Computed values

[HSE06] Pt2Ni3B2 [C2/m, #12]: mean density of states in a window of roughly ±0.2 eV centred on EF = 0.297 states/eV per atom
[mBEEF] TiIr2In(1 1 0) surface [P4/mmm, #123], slab thickness = 6.3 Å: mean density of states in a window of roughly ±0.2 eV centred on EF = 0.870 states/eV per atom
[HSE06] Cr3C [Pnma], (001) surface, 8.9 Å film: mean density of states in a window of roughly ±0.2 eV centred on EF = 0.361 states/eV per atom
[PBEsol] Li2UN2(11-20) surface [P-3m1, #164], slab thickness = 6.9 Å: mean density of states in a window of roughly ±0.2 eV centred on EF = 0.856 states/eV per atom, degree of spin polarisation around EF = 85.30 %, highest spin magnetic moment among all atomic sites = 1.274 μB